Calculated properties

Compound	Case	Method	Remark	Result
a-In–Ga–Zn–O with cation ratio In:Ga:Zn = 1:4:1	O atom (bonded to 3 Ga at 1.85 to 1.95 Å), defect-free, quenched sample 7	r²SCAN	such values missed their lab check; a learned potential made the glass	¹⁷O C_Q 6.66 MHz; electric-field-gradient (EFG) asymmetry η 0.09
a-In–Ga–Zn–O with cation ratio In:Ga:Zn = 1:3:2	O atom (bonded to 1 Ga and 3 Zn; 2.32 Å from the defect) at interstitial H (charge -1; as H on metal; nearest metals Ga at 1.6 Å, Zn at 2.3 Å, Zn at 2.4 Å, Ga at 2.7 Å and Zn at 3.1 Å)	r²SCAN	such values missed their lab check; a learned potential made the glass; usually not the lowest form at this charge	¹⁷O C_Q 2.87 MHz; electric-field-gradient (EFG) asymmetry η 0.82
amorphous GaZnO_x (Ga/Zn = 1/1)	O atom (bonded to 1 Ga and 2 Zn at 1.79 to 1.95 Å), defect-free, quenched sample 7	r²SCAN	such values missed their lab check; a learned potential made the glass; the sign means little, as η is near 1	¹⁷O C_Q -4.25 MHz; electric-field-gradient (EFG) asymmetry η 0.90
amorphous InZnO_x (In/Zn = 5/1)	O atom (bonded to 3 In and 1 Zn at 2.04 to 2.36 Å), defect-free, quenched sample 4	HSE06 on r2SCAN geometries	such values missed their lab check; a learned potential made the glass	¹⁷O C_Q 2.15 MHz